| Formula | Space group | Case | Theory | Remark | Formation energy E_f [eV] |
|---|---|---|---|---|---|
| Ba2IrMnO6 | #225 | neutral Ir-site vacancy (V_Ir), 40-atom cell, from the pure elements | DFT-PBEsol | doubtful: the cells may be in different spin or electronic states, so their differences needn't come from the stated change | 2.1 |